{"compound": "RhPtSi", "space_group": "F-43m", "system": "gold on the platinum site, substitution level 1/8", "method": "r2SCAN+SOC", "substitution energy [eV]": 1.02}
{"compound": "V2MoCr (110) surface", "space_group": "Fm-3m", "system": "6.3 Å thin film", "method": "HSE06", "mean density of states in a window of roughly ±0.2 eV centred on EF [states/eV per atom]": 0.897}
{"compound": "In3Ga4As2Sb5", "space_group": "P1", "system": "neutral antimony vacancy (site 4 of 5), 28-atom cell, chemical potentials of the pure elements", "method": "SevenNet-l3i5 (machine-learned potential)", "formation energy [eV]": 1.69}
{"compound": "MgAu3Cu", "space_group": "C2/c", "system": "lead on the magnesium site, substitution level 1/6", "method": "HSE06", "substitution energy [eV]": 1.70}
{"compound": "Fr2Se3 (110) surface", "space_group": "Cmc21", "system": "6.5 Å thin film", "method": "PBEsol", "computed Eg [eV]": 1.28}
{"compound": "CaCu6Al6", "space_group": "C2/m", "system": "neutral aluminum antisite on the copper site (site 1 of 2), supercell size: 26 atoms", "method": "r2SCAN", "mean density of states in a window of roughly ±0.4 eV centred on EF [states/eV per atom]": 0.242}
{"compound": "CsBeCl3 (110) surface", "space_group": "C2/m", "system": "7.0 Å thin film", "method": "HSE06", "EA [eV]": 0.97}
{"compound": "MgAg8In2", "space_group": "C2/m", "system": "(100) surface, 21.5 Å film", "method": "SevenNet-0 (machine-learned potential)", "γ_surf [J/m²]": 0.60}
{"compound": "K2CaSnO4", "space_group": "P2/m", "system": "sulfur on the oxygen site (next to 1 Ca and 2 Sn), substitution level 1/16", "method": "r2SCAN", "length of lattice vector a [Å]": 5.909, "b [Å]": 3.381, "unit cell dimension c [Å]": 6.561, "⟨dNN⟩ (dopant site, 3-fold coordination) [Å]": 2.586, "per-atom volume change ΔV/V0 [%]": 4.472}
{"compound": "Ni3Se4O10Cl2", "space_group": "C2/m", "system": "antimony on the selenium site, substitution level 1/8", "method": "HSE06", "remark": "not the ground state", "computed width of the largest electronic gap close to EF [eV]": 2.644, "computed energy gap between occupied and unoccupied states [eV]": 1.528, "total spin magnetic moment of the cell [Bohr magnetons]": 11, "maximum spin magnetic moment on a single atom [Bohr magnetons]": 1.747}
{"compound": "CsTaP2O8", "space_group": "C2/m", "system": "neutral native phosphorus interstitial, supercell size: 48 atoms", "method": "r2SCAN", "computed width of the largest electronic gap close to EF [eV]": 1.450, "computed energy gap between occupied and unoccupied states [eV]": 1.296}
{"compound": "Fe4Pt5", "space_group": "I4/mmm", "method": "MEAM (force field)", "elastic modulus C44 [GPa]": 85.43, "ν (Hill average)": 0.369, "polycrystalline longitudinal sound velocity [km s⁻¹]": 4.448, "polycrystalline shear wave velocity [km s⁻¹]": 2.024, "Debye temperature from elastic constants [K]": 284.1}